DFT results

According to HSE06@PBE, In₂AlPAs₂(010) surface (#44) (thickness t = 18.7 Å) has a CBM depth below vacuum of 3.8 eV.